Computed values

DFT (LDA) gives a B-for-C substitution (site 2 of 2) in 4H-SiC (space group P63mc) (substituted fraction x = 1/16) (remark: doubtful: it includes the strain energy of another functional's geometry) a substitution energy of 2.14 eV.

DFT (LDA) gives the (100) surface of Al2Cu (space group C2/m) (11.9 Å film) a density of states within about 0.2 eV of the Fermi level of 0.317 states/eV per atom.

DFT (PBE) predicts that a neutral interstitial B atom in ZrNb3C4 (space group R-3m) (32-atom cell, chemical potentials of the pure elements) has a formation energy of 3.14 eV.

DFT (PBE) predicts that a Cu3Au-type PdCu3(111) slab (6.4 Å slab) has a surface energy of 1.33 J/m².

DFT (PBE) predicts that a ScAlN2(11-20) slab (space group P3m1) (8.4 Å slab) has a mean distance to the nearest neighbour of 1.911 Å, a distance between the film's outermost nuclei of 6.916 Å and a shortest distance between two atoms of 1.818 Å.

DFT (PBE) gives a HfZrCN(110) slab (space group P4/mmm) (4.6 Å slab) a surface energy of 1.61 J/m².

DFT (PBEsol) predicts that an InAlNSb(11-20) slab (space group P3m1) (7.8 Å slab) has a surface energy of 0.23 J/m².

DFT (PBEsol) predicts that the (10-11) surface of RhPd (space group R-3m) (9.3 Å film) has a mean distance to the nearest neighbour of 2.630 Å, a distance between the film's outermost nuclei of 8.674 Å and a shortest distance between two atoms of 2.571 Å.

DFT (LDA) predicts that a 2D sheet of InSbSeTe2 (space group R3m) (1-layer) (remark: doubtful) has an ionization energy of 5.49 eV.

PET-OMat-S (machine-learned potential) gives InGaAlP3 (space group P3m1) (remark: without LO-TO splitting) a highest zone-center phonon of 426 cm⁻¹.

DFT (PBE) predicts that a Ga4P2AsSb(11-20) slab (space group R3m) (4.1 Å slab) has an electron affinity of 3.72 eV.

DFT (PBE) gives a sheet of Hf4P2SeS3Cl2 (remark: doubtful) an ionization energy of 5.27 eV.